DFT results

Ti2O3(OH)2·2H2O (C2/m) by r2SCAN+rVV10 -> density 2.66 g/cm3, energy relative to competing phases 26 meV/atom, E_coh 4.89 eV/atom
LuMg2Zn4 (I4/mmm) by PBE -> density 6.26 g/cm3, energy relative to competing phases 47 meV/atom, E_coh 1.84 eV/atom, N(EF) 0.33 per eV per atom
KBa2Ge2Cl (Cmmm) by phonons alone in PBEsol, at 300 K -> electron mean free path at 300 K 11.7 nm
Zr2BeB3 (Pmm2) by anisotropic Eliashberg theory in PBEsol -> critical temperature within the anisotropic Migdal–Eliashberg formalism 0.0 K
LiTh2AlSi2 (Imm2) by r2SCAN -> enthalpy of formation -0.6 eV/atom
NbWO5(ClO2) (P-1) by r2SCAN+rVV10 -> calculated band-gap energy 1.9 eV
LuHI2 (R3m), temperature: 300, carriers: holes, doping: 19 by strained cells' stresses (r2SCAN+D4) -> longitudinal elastic stiffness given to AMSET 45 GPa
Mg3W4Se8Br6 (P312) by r2SCAN+rVV10 -> calculated band-gap energy 1.7 eV